Relaxed structures from a DFT study of MoF6 adsorbed on Mo(321) precovered with 10.8 F per nm²

They can include metastable forms and reference structures, such as a clean host or a free molecule. Learned potentials proposed many of the starting structures, and made any amorphous part.

A slab (F18Mo67, net moment 0.7 μB), relaxed in rev-vdW-DF2 with the first 30 atoms held:
85
Lattice="9.9571 0 0 -1.9914 11.1768 0 0 0 30" pbc="T T F"
Mo 0 0 6
Mo 7.966 1.863 6
Mo 5.974 3.726 6
Mo 3.983 5.588 6
Mo 1.991 7.451 6
Mo 0 9.314 6
Mo 2.987 0.532 6.841
Mo 0.996 2.395 6.841
Mo 8.961 4.258 6.841
Mo 6.97 6.121 6.841
Mo 4.978 7.983 6.841
Mo 2.987 9.846 6.841
Mo 5.974 1.065 7.683
Mo 3.983 2.927 7.683
Mo 1.991 4.79 7.683
Mo 0 6.653 7.683
Mo 7.966 8.516 7.683
Mo 5.974 10.379 7.683
Mo 8.961 1.597 8.525
Mo 6.97 3.46 8.525
Mo 4.978 5.322 8.525
Mo 2.987 7.185 8.525
Mo 0.996 9.048 8.525
Mo -0.996 10.911 8.525
Mo 3.983 0.266 9.366
Mo 1.991 2.129 9.366
Mo 0 3.992 9.366
Mo 7.966 5.854 9.366
Mo 5.974 7.717 9.366
Mo 3.983 9.58 9.366
Mo 6.995 0.814 10.212
Mo 5.001 2.674 10.204
Mo 3.011 4.538 10.204
Mo 1.018 6.399 10.213
Mo -0.972 8.262 10.213
Mo 6.993 10.129 10.211
Mo 0.044 1.312 11.108
Mo 8.017 3.166 11.101
Mo 6.028 5.029 11.094
Mo 4.034 6.892 11.09
Mo 2.038 8.756 11.09
Mo 0.042 10.62 11.097
Mo 4.989 0.011 11.842
Mo 3.001 1.875 11.841
Mo 6.993 7.469 11.846
Mo 4.995 9.325 11.844
Mo 1.006 3.741 11.863
Mo -0.971 5.597 11.869
Mo 7.928 0.393 12.738
Mo 5.93 2.257 12.732
Mo 3.956 4.127 12.726
Mo 1.977 6.003 12.723
Mo -0.018 7.851 12.744
Mo 7.939 9.713 12.74
Mo 1.04 1.165 13.543
Mo 6.981 4.9 13.521
Mo 5.007 6.756 13.526
Mo 3.01 8.621 13.521
Mo 1.018 10.473 13.521
Mo 9.037 3.037 13.596
Mo 3.982 1.521 14.371
Mo 2.042 3.412 14.356
Mo -0.015 5.27 14.371
Mo 7.954 7.119 14.376
Mo 5.962 8.965 14.373
Mo 3.973 10.825 14.372
F 9.024 1.17 14.573
F 6.936 3.064 14.552
F 5.049 4.968 14.638
F 3.081 6.835 14.626
F 1.08 8.695 14.648
F -0.913 10.55 14.646
F 1.478 4.795 15.758
F 5.16 0.789 15.893
F 3.276 2.743 15.87
F 9.037 3.659 15.875
F -0.75 6.498 15.876
F 7.161 8.267 15.9
F 5.14 10.076 15.901
F 0.605 1.775 16.881
F 7.933 1.504 17.025
Mo 9.157 2.727 17.708
F 7.743 3.807 18.23
F 0.403 4.04 18.208
F 9.299 1.836 19.314

A slab (F18Mo67), relaxed in rev-vdW-DF2 with the first 30 atoms held:
85
Lattice="9.9571 0 0 -1.9914 11.1768 0 0 0 30" pbc="T T F"
Mo 0 0 6
Mo 7.966 1.863 6
Mo 5.974 3.726 6
Mo 3.983 5.588 6
Mo 1.991 7.451 6
Mo 0 9.314 6
Mo 2.987 0.532 6.841
Mo 0.996 2.395 6.841
Mo 8.961 4.258 6.841
Mo 6.97 6.121 6.841
Mo 4.978 7.983 6.841
Mo 2.987 9.846 6.841
Mo 5.974 1.065 7.683
Mo 3.983 2.927 7.683
Mo 1.991 4.79 7.683
Mo 0 6.653 7.683
Mo 7.966 8.516 7.683
Mo 5.974 10.379 7.683
Mo 8.961 1.597 8.525
Mo 6.97 3.46 8.525
Mo 4.978 5.322 8.525
Mo 2.987 7.185 8.525
Mo 0.996 9.048 8.525
Mo -0.996 10.911 8.525
Mo 3.983 0.266 9.366
Mo 1.991 2.129 9.366
Mo 0 3.992 9.366
Mo 7.966 5.854 9.366
Mo 5.974 7.717 9.366
Mo 3.983 9.58 9.366
Mo 6.99 0.812 10.201
Mo 4.99 2.654 10.211
Mo 3.002 4.523 10.204
Mo 1.011 6.382 10.187
Mo -0.99 8.266 10.212
Mo 6.985 10.116 10.204
Mo 4.02 6.92 11.049
Mo 2.043 8.765 11.036
Mo 0.034 1.314 11.071
Mo 7.997 3.194 11.06
Mo 6.005 5.058 11.076
Mo 0.05 10.644 11.084
Mo 4.986 0.003 11.943
Mo 0.992 3.712 11.92
Mo 8.952 5.579 11.881
Mo 6.966 7.44 11.881
Mo 5.002 9.343 11.892
Mo 2.984 1.866 11.955
Mo 7.99 0.516 12.718
Mo 5.977 2.374 12.723
Mo 3.971 4.221 12.672
Mo 1.941 6.118 12.68
Mo -0.036 7.978 12.689
Mo 7.988 9.831 12.775
Mo 0.928 1.066 13.52
Mo 8.989 2.983 13.516
Mo 7.022 4.872 13.53
Mo 3.008 8.473 13.486
Mo 1.107 10.399 13.5
Mo 4.904 6.748 13.566
Mo 0.138 5.48 14.318
Mo 8.069 7.25 14.293
Mo 5.927 8.957 14.333
Mo 2.113 3.678 14.438
Mo 4.052 1.748 14.459
Mo 3.947 10.915 14.476
F 3.761 4.971 14.709
F -1.822 10.691 14.734
F 7.651 0.953 14.812
F 5.701 2.909 14.805
F 1.407 8.734 14.981
F 2.463 0.479 15.074
F 0.492 2.365 15.131
F 8.074 3.876 15.147
F 6.097 5.84 15.148
F -0.683 6.599 15.837
F 7.225 8.342 15.81
F 1.26 4.812 15.916
F 3.196 2.806 15.99
F 5.037 9.79 16.019
F 5.014 0.709 16.134
Mo 2.797 9.649 16.375
F 3.095 7.82 16.603
F 1.113 10.047 17.031
F 3.579 10.163 17.966

A slab (F18Mo67, net moment 1 μB), relaxed in rev-vdW-DF2 with the first 30 atoms held:
85
Lattice="9.9571 0 0 -1.9914 11.1768 0 0 0 30" pbc="T T F"
Mo 0 0 6
Mo 7.966 1.863 6
Mo 5.974 3.726 6
Mo 3.983 5.588 6
Mo 1.991 7.451 6
Mo 0 9.314 6
Mo 2.987 0.532 6.841
Mo 0.996 2.395 6.841
Mo 8.961 4.258 6.841
Mo 6.97 6.121 6.841
Mo 4.978 7.983 6.841
Mo 2.987 9.846 6.841
Mo 5.974 1.065 7.683
Mo 3.983 2.927 7.683
Mo 1.991 4.79 7.683
Mo 0 6.653 7.683
Mo 7.966 8.516 7.683
Mo 5.974 10.379 7.683
Mo 8.961 1.597 8.525
Mo 6.97 3.46 8.525
Mo 4.978 5.322 8.525
Mo 2.987 7.185 8.525
Mo 0.996 9.048 8.525
Mo -0.996 10.911 8.525
Mo 3.983 0.266 9.366
Mo 1.991 2.129 9.366
Mo 0 3.992 9.366
Mo 7.966 5.854 9.366
Mo 5.974 7.717 9.366
Mo 3.983 9.58 9.366
Mo 6.993 0.809 10.204
Mo 5 2.671 10.212
Mo 3.01 4.537 10.211
Mo 1.022 6.404 10.21
Mo -0.973 8.263 10.204
Mo 6.992 10.124 10.2
Mo 0.06 1.303 11.091
Mo 8.016 3.167 11.084
Mo 6.016 5.031 11.09
Mo 4.019 6.904 11.112
Mo 2.042 8.761 11.113
Mo 0.056 10.617 11.099
Mo 1.02 3.74 11.843
Mo -0.984 5.594 11.836
Mo 6.974 7.463 11.836
Mo 4.998 0.009 11.874
Mo 3.018 1.875 11.868
Mo 4.987 9.327 11.858
Mo 7.96 0.413 12.712
Mo 5.965 2.277 12.719
Mo 3.966 4.126 12.744
Mo 1.962 5.983 12.738
Mo -0.056 7.836 12.713
Mo 7.928 9.711 12.725
Mo 1.01 1.173 13.524
Mo 8.995 3.031 13.523
Mo 6.987 4.892 13.511
Mo 5.007 6.745 13.53
Mo 1.06 10.504 13.574
Mo 3.081 8.644 13.66
Mo 3.955 1.542 14.376
Mo 1.978 3.394 14.377
Mo -0.015 5.233 14.365
Mo 7.952 7.1 14.364
Mo 6.012 8.995 14.366
Mo 4.055 10.894 14.35
F 0.997 8.598 14.476
F 9.044 1.246 14.634
F 7.074 3.114 14.621
F 3.049 6.765 14.62
F -0.996 10.519 14.569
F 5.064 4.965 14.653
F 5.497 1.168 15.71
F 5.422 10.326 15.813
F 3.213 2.759 15.886
F 1.183 4.545 15.898
F -0.847 6.339 15.892
F 7.197 8.271 15.888
F 2.989 9.095 15.993
F 1.177 11.053 16.001
F 0.441 8.695 16.927
Mo 1.8 9.799 17.505
F 3.187 10.953 17.842
F 2.408 8.523 18.703
F 0.715 10.618 18.766

A slab (F18Mo67, net moment 1.4 μB), relaxed in rev-vdW-DF2 with the first 30 atoms held:
85
Lattice="9.9571 0 0 -1.9914 11.1768 0 0 0 30" pbc="T T F"
Mo 0 0 6
Mo 7.966 1.863 6
Mo 5.974 3.726 6
Mo 3.983 5.588 6
Mo 1.991 7.451 6
Mo 0 9.314 6
Mo 2.987 0.532 6.841
Mo 0.996 2.395 6.841
Mo 8.961 4.258 6.841
Mo 6.97 6.121 6.841
Mo 4.978 7.983 6.841
Mo 2.987 9.846 6.841
Mo 5.974 1.065 7.683
Mo 3.983 2.927 7.683
Mo 1.991 4.79 7.683
Mo 0 6.653 7.683
Mo 7.966 8.516 7.683
Mo 5.974 10.379 7.683
Mo 8.961 1.597 8.525
Mo 6.97 3.46 8.525
Mo 4.978 5.322 8.525
Mo 2.987 7.185 8.525
Mo 0.996 9.048 8.525
Mo -0.996 10.911 8.525
Mo 3.983 0.266 9.366
Mo 1.991 2.129 9.366
Mo 0 3.992 9.366
Mo 7.966 5.854 9.366
Mo 5.974 7.717 9.366
Mo 3.983 9.58 9.366
Mo 6.994 0.805 10.21
Mo 4.999 2.674 10.197
Mo 3.011 4.542 10.21
Mo 1.015 6.395 10.21
Mo -0.973 8.261 10.203
Mo 6.993 10.123 10.215
Mo 0.05 1.306 11.098
Mo 8.015 3.168 11.094
Mo 6.018 5.041 11.1
Mo 4.024 6.89 11.077
Mo 2.041 8.755 11.094
Mo 0.046 10.621 11.099
Mo 4.998 0.012 11.835
Mo 3.002 1.875 11.848
Mo 1.015 3.734 11.866
Mo -0.971 5.597 11.854
Mo 6.978 7.465 11.863
Mo 5.002 9.301 11.878
Mo 7.944 0.39 12.738
Mo 5.944 2.262 12.726
Mo 3.981 4.142 12.722
Mo 1.967 5.983 12.737
Mo -0.017 7.854 12.732
Mo 7.95 9.73 12.725
Mo 1.045 1.167 13.55
Mo 8.987 3.014 13.527
Mo 6.979 4.881 13.518
Mo 2.993 8.62 13.512
Mo 1.03 10.465 13.524
Mo 5.06 6.737 13.655
Mo 4.023 1.546 14.341
Mo 8.011 7.166 14.342
Mo 1.975 3.375 14.358
Mo -0.053 5.253 14.368
Mo 5.926 8.991 14.374
Mo 3.974 10.843 14.372
F 2.973 6.78 14.549
F 8.982 1.205 14.591
F 6.991 3.068 14.586
F 5.047 4.878 14.626
F 1.067 8.687 14.648
F -0.888 10.549 14.622
F 5.209 7.389 15.624
F 3.494 2.934 15.74
F 7.493 8.57 15.729
F 5.183 0.831 15.888
F -0.707 6.532 15.856
F 5.198 10.218 15.886
F 1.379 4.716 15.978
F 1.077 2.111 16.097
F 9.045 3.815 16.116
Mo 0.413 3.432 17.513
F 2.106 3.413 18.204
F 9.334 2.187 18.378
F -0.201 4.792 18.639

A slab (F18Mo67), relaxed in rev-vdW-DF2 with the first 30 atoms held:
85
Lattice="9.9571 0 0 -1.9914 11.1768 0 0 0 30" pbc="T T F"
Mo 0 0 6
Mo 7.966 1.863 6
Mo 5.974 3.726 6
Mo 3.983 5.588 6
Mo 1.991 7.451 6
Mo 0 9.314 6
Mo 2.987 0.532 6.841
Mo 0.996 2.395 6.841
Mo 8.961 4.258 6.841
Mo 6.97 6.121 6.841
Mo 4.978 7.983 6.841
Mo 2.987 9.846 6.841
Mo 5.974 1.065 7.683
Mo 3.983 2.927 7.683
Mo 1.991 4.79 7.683
Mo 0 6.653 7.683
Mo 7.966 8.516 7.683
Mo 5.974 10.379 7.683
Mo 8.961 1.597 8.525
Mo 6.97 3.46 8.525
Mo 4.978 5.322 8.525
Mo 2.987 7.185 8.525
Mo 0.996 9.048 8.525
Mo -0.996 10.911 8.525
Mo 3.983 0.266 9.366
Mo 1.991 2.129 9.366
Mo 0 3.992 9.366
Mo 7.966 5.854 9.366
Mo 5.974 7.717 9.366
Mo 3.983 9.58 9.366
Mo 6.993 0.811 10.204
Mo 5.002 2.675 10.204
Mo 3.01 4.536 10.213
Mo 1.019 6.4 10.213
Mo -0.973 8.266 10.211
Mo 6.994 10.128 10.212
Mo 0.051 1.303 11.102
Mo 8.019 3.167 11.094
Mo 6.025 5.029 11.09
Mo 4.029 6.893 11.09
Mo 2.034 8.757 11.097
Mo 0.044 10.624 11.106
Mo 4.992 0.012 11.842
Mo -0.974 5.606 11.846
Mo 6.987 7.463 11.844
Mo 4.99 9.326 11.843
Mo 2.998 1.878 11.861
Mo 1.02 3.736 11.867
Mo 7.923 0.395 12.733
Mo 5.946 2.264 12.728
Mo 3.966 4.139 12.725
Mo 1.972 5.988 12.744
Mo -0.028 7.85 12.741
Mo 7.928 9.708 12.739
Mo 8.974 3.037 13.522
Mo 6.998 4.893 13.526
Mo 5.001 6.758 13.521
Mo 3.009 8.611 13.522
Mo 1.038 10.479 13.54
Mo 1.064 1.172 13.581
Mo 4.031 1.548 14.356
Mo 1.975 3.402 14.372
Mo -0.011 5.255 14.376
Mo 7.953 7.103 14.373
Mo 5.964 8.963 14.372
Mo 3.982 10.834 14.371
F 8.93 1.205 14.56
F 7.04 3.106 14.639
F 5.071 4.972 14.627
F 3.071 6.832 14.649
F 1.078 8.689 14.647
F -0.933 10.492 14.58
F 3.461 2.923 15.766
F 5.258 0.872 15.874
F 1.058 1.806 15.924
F 1.242 4.634 15.877
F -0.803 6.404 15.9
F 7.135 8.218 15.902
F 5.161 10.104 15.895
F 0.588 11.11 16.919
F 7.926 10.83 17.054
Mo 1.174 0.887 17.73
F -0.241 1.964 18.249
F 2.37 2.2 18.244
F 1.308 0.003 19.337
